Simulation summary

Crystal  Space group  Theory  Remark  Result
SiGe₂P₃  P1̄  HISS+SOC  -  computed band-gap energy 0.83 eV
Mn₂CoSn  F4̄3m  SCAN  -  DOS near EF (about ±0.2 eV) 0.272 states/eV per atom; mean Fermi speed 6.521 10⁵ m/s; spin polarization ratio near the Fermi energy 25.44 %; maximum site-projected spin moment 3.819 μB
Sr4BaO5  I4/mmm  PBEsol+D3(BJ)  -  heat of formation -3.13 eV per atom
SrMgAsH  P3m1  RPA@r2SCAN  -  heat of formation -0.92 eV per atom
Mg₆La₄CdAg  Fmm2  r2SCAN+SOC  -  heat of formation -0.17 eV per atom
Sc3Bi2AgSe8  R3m  HSE06  without LO-TO splitting  highest phonon wavenumber at q = 0 (without LO–TO splitting) 288 cm⁻¹
Sc₂RuPt  P4/mmm  PET-OMat-S (machine-learned potential)  -  mean atomic volume 17.2 Å3/atom
Li₃UO₄  I4/mmm  PBEsol  -  lowest zone-center optical phonon frequency (negative if imaginary) 172.5 cm⁻¹